Calculated properties

Ga2Al2P3As (P3m1) by DFT (PBEsol) -> V/N 20.9 Å^3/atom
tetragonal silver bismuth gallium selenide (Ag2BiGaSe4) (I-4), in the unit cell of Ag2InGaSe4 by PET-MAD-S 1.6 (machine-learned potential) (remark: without LO-TO splitting) -> highest Γ-point phonon frequency 251 cm-1